First-principles data

## amorphous InGaZnO4 (cooled at 3 K/ps), In atom (bonded to 6 O at 2.12 to 2.28 Å), defect-free, quenched sample 2
r²SCAN results
remark: such values missed their lab check, which had only other elements; a learned potential made the glass; the sign means little, as η is near 1
C_Q(¹¹⁵In): 137 MHz
asymmetry parameter η of the electric field gradient tensor: 0.98